Calculated properties

MoCl5 adsorbed on Mo(321) / detailed balance with unit sticking on RPBE//rev-vdW-DF2 (remark: the same calculation in rev-vdW-DF2 missed its lab check on binding energies; some starts fell apart, so it may be short-lived) / log10 k_des(200 °C) in s⁻¹ -32.4 / log10 k_des(300 °C) in s⁻¹ -23.6 / log10 k_des(400 °C) in s⁻¹ -17.5
zinc-blende gallium(III) phosphide, P_{Ga} defect, charge 0, atom: Ga with 4 P at 2.32 to 2.38 Å, 3.8 Å from the defect / r²SCAN ΔSCF (remark: such values missed their lab check, which had only other elements) / Ga 2p core-level shift relative to the perfect crystal -0.29 eV / Ga 2p BE shift due to initial-state effects, relative to the perfect lattice -0.28 eV / final-state relaxation contribution to the Ga 2p BE shift from the perfect-lattice value -0.01 eV